DFT results

low-density amorphous InGaZnO4 (5.53 g/cm³) with an O vacancy (structure 5, 168 atoms per cell) was studied in HSE06 (remark: a learned potential made the glass; not checked against measurements; the RPA puts such levels lower in energy; corrected for the glass's own relaxation), where its EC − ε(+2/0) with each charge state at its lowest-energy site equals -0.06 eV.